Within ωB97M-V//ωB97X-D3(BJ), the gas-phase dissociation NbF4(OtBu) → NbF3(OtBu) + F (remark: not checked against measurements) is found to have a 0 K bond dissociation energy of 5.37 eV. Within PBE0-D3(BJ)//ωB97X-D3(BJ), the gas-phase dissociation ScCl2(OSiMe3) → ScCl2 + OSiMe3 (remark: not checked against measurements) is found to have a 0 K bond dissociation energy of 5.76 eV. the gas-phase dissociation Mg(EtCp)(OH) → Mg(OH) + EtCp was studied in ωB97M-V//ωB97X-D3(BJ) (remark: not checked against measurements), where its 0 K bond dissociation energy equals 3.49 eV. Within CCSD(T)//ωB97X-D3(BJ), the gas-phase dissociation Mg(NHMe)(NEtMe) → Mg(NEtMe) + NHMe (remark: not checked against measurements) is found to have a 0 K bond dissociation energy of 3.27 eV. the gas-phase dissociation ZrCl3(dmae) → ZrCl3 + dmae (dmae: 2-dimethylaminoethoxo) was studied in B2GP-PLYP-D3(BJ)//ωB97X-D3(BJ) (remark: not checked against measurements), where its 0 K bond dissociation energy equals 5.88 eV. the gas-phase dissociation Co(CF3)(CO)3 → Co(CF3)(CO)2 + CO was studied in ωB97M-V//ωB97X-D3(BJ) (remark: not checked against measurements; a ground state's spin is unsure), where its 0 K bond dissociation energy equals 0.81 eV. the gas-phase dissociation Y(OH)(OEt)2 → Y(OEt)2 + OH was studied in B2GP-PLYP-D3(BJ)//ωB97X-D3(BJ) (remark: not checked against measurements), where its 0 K bond dissociation energy equals 5.21 eV. the gas-phase dissociation GeH(OMe)3 → Ge(OMe)3 + H was studied in CCSD(T)//ωB97X-D3(BJ) (remark: not checked against measurements), where its 0 K bond dissociation energy equals 3.57 eV.